First-principles data

At the r²SCAN level, Ge replacing Y paired with Zr replacing Y in C-type yttria (charge state 0, on the Y site with 6 O neighbors at 2.28 Å and the Y site with 6 O neighbors at 2.25–2.33 Å) shows a q_Bader(Y) for one atom 4.5 Å from the defect center of 2.20 e, a q_Bader(Y) for one atom 4.6 Å from the defect center of 2.19 e and a q_Bader(Y) for one atom 5.2 Å from the defect center of 2.20 e.